Simulation summary

We ran HSE06 ΔSCF on r2SCAN+rVV10 geometries on a surface Hf atom (bonded to 5 O, F and H; 3.4 Å below the adsorbate-free surface's top heavy atom) beside intact adsorbed SiHMe3 on F-terminated amorphous HfO₂ (6.7 F nm⁻²) (coverage 0.84 per nm²) (remark: its lab check passed, but had no case like this; one small patch, and a learned potential made the glass; the surface is metastable, as it has a lower form; its calibration, in a metal, may not carry over; less sure for a transition metal in a compound) and found that its Hf 4f7/2 core-level binding energy (CLBE, from the surface's pre-adsorption vacuum level, aligned to one measured peak) is 22.53 eV.